Compound	Symmetry	Functional	G [GPa]	E-modulus [GPa]
Pt₅P₂	No. 15	PBE	22	61